First-principles data

PBE, averaged at 300 K run on tetragonal BaHfN2 (#129) finished: mean hole effective mass mh* = 0.803 m_e
r²SCAN, averaged at 300 K run on monoclinic Hg2GeSe2S2 (#5) finished: mean hole effective mass mh* = 0.57 m_e
r²SCAN, averaged at 300 K run on tetragonal LiI3 (#84) finished: mean hole effective mass mh* = 1.78 m_e
r²SCAN+rVV10, averaged at 300 K run on Ga4P4Se3S13 (P1) finished: mean hole effective mass mh* = 1.44 m_e
a calculation of effective masses (r²SCAN on HSE06+D3's structure, without spin-orbit coupling) run on rhombohedral AlBr3 (aluminum bromide) (#148) finished: mean hole effective mass mh* = 2.69 m_e, electron effective mass for density of states calculations = 1.12 m_e, smallest principal value of the conduction-band effective mass tensor = 1.07 m_e, effective electron mass mn* in the direction of largest mass = 1.28 m_e, energy separation to the next conduction band at the CBM = 1.18 eV, density of states effective mass of holes mdh = 8.17 m_e
r²SCAN, averaged at 300 K run on tetragonal GeCl2 (germanium dichloride) (#92) finished: mean hole effective mass mh* = 0.62 m_e
r²SCAN, averaged at 300 K run on BaPb2(AsO4)2 (R-3m) finished: mean hole effective mass mh* = 2.70 m_e
r²SCAN, averaged at 300 K run on rhombohedral PbSn2GeS4 (#160) finished: mean hole effective mass mh* = 0.21 m_e
r²SCAN+rVV10, averaged at 300 K run on TlBa2BiS4 (P2/c) finished: mean hole effective mass mh* = 0.51 m_e
r²SCAN, averaged at 300 K run on trigonal CaMg2N2 (calcium magnesium nitride) (#164) finished: mean hole effective mass mh* = 1.21 m_e
r²SCAN+D4, averaged at 300 K run on monoclinic CuHS (#4) finished: mean hole effective mass mh* = 1.47 m_e
r²SCAN, averaged at 300 K run on orthorhombic BaCu2O2 (#69) finished: mean hole effective mass mh* = 0.68 m_e